Calculated properties

* As2InRu [P4/mbm, No. 127]: r2SCAN+rVV10 volume 18.2 A^3/atom